crystal & space group & method & computed minimum direct energy gap [eV] \\
\hline
monoclinic BiNaO$_{2}$ & No. 15 & HSE06 & 2.00 \\
orthorhombic MgKAsO$_{4}$ & No. 33 & HSE06 & 5.49 \\